DFT results

orthorhombic PbSe (lead selenide) (Cmcm) by r2SCAN+rVV10 => dν/dP of the highest-wavenumber mode 3.4 cm-1/GPa, mode Grüneisen parameter γ(ω_max) 0.90, minimum mode Grüneisen parameter γ_min (ω ≥ 50 cm-1) -0.7, bulk modulus 36 GPa; vs measured: PbSe (cubic, Fm-3m): bulk modulus 54 GPa (from single-crystal elastic constants)